Calculated properties

crystal, system, functional, remark, "lg of the substrate-to-substrate uptake rate ratio, Ru(0001) divided by Si3N4, T = 150 °C", "lg of the substrate-to-substrate uptake rate ratio, Ru(0001) divided by Si3N4, T = 250 °C", "lg of the substrate-to-substrate uptake rate ratio, Ru(0001) divided by Si3N4, T = 350 °C"
"bare Ru(0001) vs. amorphous Si3N4, NH2 and NH densities 4.3 and 4.3 nm⁻²", "initial uptake of tetrakis(dimethylamido)titanium after the inhibitor acetylacetone (enol) (100 Pa; a full layer wherever it stays), precursor supplied at 10 Pa", transition-state theory on rev-vdW-DF2//r2SCAN+rVV10 (no better than guessing on published processes), "this method missed its lab check on sticking probabilities; first steps on ideal surfaces, not a film's selectivity; one patch of a glass that a learned potential made; the slab has a lower form; this approach missed its lab check on selectivity", -3.2, -3.1, -3.1